{"formula": "SiO2-covered 4H-SiC(1-100)", "case": "O atom (bonded to 2 Si at 1.63 to 1.64 Å with an angle of 157°; 2.2 Å from the defect's centre; 3.5 Å into the amorphous SiO2 from the interface) at an O vacancy (charge 0; 2.6 Å into the amorphous SiO2 from the interface) in a stack", "xc": "PBEsol ΔSCF on HSE06 geometries", "remark": "atoms' shifts narrowly missed their lab check; one small model of the interface", "O 1s binding energy shift relative to the average inside the defect-free amorphous SiO2 [eV]": -0.27, "initial-state component of the O 1s binding-energy shift, referenced to the average peak position inside the pristine a-SiO2 [eV]": 0.05, "O 1s final-state shift, referenced to the mean peak position in the interior of the pristine amorphous SiO2 [eV]": -0.32}
{"formula": "non-crystalline In-Ga oxide of metal composition In:Ga = 3:1", "case": "O atom (neighbours Ga at 1.86 Å (which has 4 O), In at 2.05 Å (4 O), In at 2.37 Å (6 O); 2.42 Å from the defect) at an O vacancy (charge 0; the missing O was bonded to 2 In and 1 Ga; nearest metals In at 1.6 Å, Ga at 1.6 Å, In at 2.3 Å, In at 3.2 Å and Ga at 3.5 Å)", "xc": "HSE06 ΔSCF on r2SCAN geometries", "remark": "not checked against measurements; a learned potential made the glass", "O 1s core-level shift (CLS) from the mean O binding energy in the pristine film [eV]": 0.23}